Bi1 In2 Ir1 O8 in Cmmm, neutral O interstitial, 24-atom supercell by r²SCAN+D3(BJ) (remark: not the ground state) → net spin moment of the cell 4 μB, largest spin moment on one atom 0.930 μB
Ti2RuNiSb2 in I-42d by hybrid DFT (HSE06) → calculated band gap 0.77 eV